DFT results

1. Σ13 (320)[001] symmetric tilt grain boundary in bcc W: r²SCAN minimum W–W separation 2.48 angstrom